{"compound": "Fe6Mn", "space_group": "No. 12", "method": "PBEsol", "magnetization M [μ_B/atom]": 1.97}
{"compound": "VTaTi2O8", "space_group": "No. 1", "method": "HSEsol", "magnetization M [μ_B/atom]": 0.17}